Compound & Symmetry & System & observed & Functional & Remark & Electron work function [eV] \\
\hline
Pd$_6$InBi$_2$ & P-62m, hexagonal & (10-10)-oriented surface, slab thickness = 19.5 Å & - & DFT-PBEsol & - & 4.44 \\
Sr$_4$AuGa & P4/mmm, tetragonal & (110)-oriented surface, slab thickness = 10.9 Å & - & DFT-PBEsol & - & 2.69 \\
W2IrRh & I4/mmm & (100) surface, 7.7 Å film & - & HSEsol & - & 4.87 \\
ScHf$_4$N$_4$ & I4/m, tetragonal & (001)-oriented surface, slab thickness = 6.7 Å & - & DFT-HSE06 & - & 2.24 \\
Mg$_3$Ru$_2$PtSn$_3$ & P-62m, hexagonal & (10-10)-oriented surface, slab thickness = 12.9 Å & - & DFT-PBEsol & - & 4.07 \\
Zr$_4$PtCu & I422, tetragonal & (100)-oriented surface, slab thickness = 10.0 Å & - & DFT-HSE06 & - & 3.25 \\
PdAu$_2$Sn$_4$ & C2/m, monoclinic & (010)-oriented surface, slab thickness = 8.3 Å & - & DFT-HSE06 & - & 4.39 \\
BaSr$_4$Ca & P4/mmm, tetragonal & (110)-oriented surface, slab thickness = 13.3 Å & - & vdW-DF3-opt2 & doubtful: the cells may differ in a second way, such as a distortion that only some of them made, so their differences needn't come from the stated change & 2.75 \\
V3Ru4Ni & I4/mmm & (100) surface, 10.5 Å film & - & DFT-PBEsol & - & 4.89 \\
Ni$_5$Ge & C2/m, monoclinic & (100)-oriented surface, slab thickness = 3.7 Å & - & DFT-PBEsol & - & 4.48 \\
YMnPdSi$_2$ & - & slab cut parallel to the (100) plane, ca. 8 Å thick & - & DFT-PBEsol & - & 4.21 \\
YNi$_6$Ge$_6$ & P6/mmm, hexagonal & (10-11)-oriented surface, slab thickness = 7.7 Å & - & DFT-r2SCAN & - & 4.67 \\
Nb$_4$SiBi$_2$ & I4/mcm, tetragonal & (100)-oriented surface, slab thickness = 10.5 Å & - & DFT-r2SCAN & - & 4.28 \\
9R Li & R-3m, rhombohedral & (0001)-oriented surface, slab thickness = 7.4 Å & Li (bcc, Im-3m): work function 2.9 eV (polycrystal, field emission) & DFT-r2SCAN & - & 3.42 \\
B19 MoRh & - & (100)-oriented surface, slab thickness = 6.6 Å & - & DFT-PBEsol & - & 4.95 \\
Ti$_5$Mo & P-1, triclinic & (001)-oriented surface, slab thickness = 19.8 Å & - & r2SCAN+SOC & - & 4.28 \\
Ni$_3$Al & Pmmn, orthorhombic & (001)-oriented surface, slab thickness = 4.3 Å & - & DFT-HSE06 & - & 4.79 \\
ScTiNi2 & P4/mmm & (110) surface, 4.3 Å film & - & DFT-HSE06 & - & 3.51 \\
SrAg5In & - & (100) film, about 7 Å thick & - & DFT-PBEsol & - & 4.06 \\
HfNbAg & P4/nmm, tetragonal & (100)-oriented surface, slab thickness = 8.5 Å & - & r2SCAN+SOC & - & 3.66 \\
La$_3$Pd & Cmcm, orthorhombic & (110)-oriented surface, slab thickness = 11.0 Å & - & DFT-r2SCAN & - & 2.66 \\
MnPtCuAl & - & slab cut parallel to the (110) plane, approximately 11 Å thick, with Cd on the outermost Al sites & - & DFT-HSE06 & - & 4.44 \\
Zr$_2$Ni$_4$GaSb & P-3m1, trigonal & (10-10)-oriented surface, slab thickness = 7.1 Å & - & DFT-r2SCAN & - & 3.79 \\
Hf$_2$Ni$_3$CuAl$_2$ & P3m1, trigonal & (11-20)-oriented surface, slab thickness = 8.2 Å & - & DFT-PBEsol & - & 4.40 \\